First-principles data

At the PBEsol level, Be2MgN2 in P-3m1 shows a lowest optical phonon at the zone centre (negative if imaginary) of 325.5 cm⁻¹, a mean electronic relative permittivity of 4.663, a long-wavelength refractive index (mean over directions) of 2.159 and a birefringence (extraordinary less ordinary index) of 0.072. According to r²SCAN, InPtRuSb in Cm ((001)-plane biaxial strain: +2.4%) has a longest distance from In to its first shell of neighbours of 2.807 Å and a strain normal to the (001) plane of -1.655 %. According to r²SCAN, NiPdGeSi in Pm has a formation energy of -0.40 eV/atom. According to PW91, CrTaN2 in P-6 has a formation energy of -0.91 eV/atom.